Simulation summary

* P substituting for Al at the coincidence interface of IrAl(110) with Ta-terminated WC-type TaN(0001), one solute atom per 1.14 nm², matched at 9:16 surface cells, rotated by 5.9°, TaN strained by -0.4% and -4.2%: r²SCAN (remark: not checked against measurements; an idealized interface, with no sites tried inside the TaN; the host has moments that may be an artifact; the conductor would break within itself first) surface segregation energy from a substitutional site in bulk IrAl to the TaN fracture surface (negative if favorable) -2.63 eV